With r2SCAN, we obtain for CaYAuZn (P4mm) a theoretical bandgap energy of 0.00 eV.

With r2SCAN, we obtain for LuRuH4 (No. 40) a theoretical bandgap energy of 0.00 eV.